DFT results

PbVO$_{2}$ (space group R$\bar{3}$m) / r2SCAN+SOC / density of states N(E) averaged over approximately E$_{F}$ ± 0.2 eV 0.554 states/eV per atom / largest local spin magnetic moment μ$_{spin}$ 1.721 μ_B / magnitude of the largest atomic orbital magnetic moment 0.031 μ_B
TiCsI$_{3}$ (space group P6$_{3}$/mmc) / MACE-MPA-0 (machine-learned potential) / average volume per atom 41.4 Å³ per atom
Li$_{4}$CaP$_{2}$ (space group R$\bar{3}$m) / HSE / average volume per atom 16.4 Å³ per atom
Nb3B2 (space group P4/mbm) / r²SCAN / heat of formation -0.72 eV per atom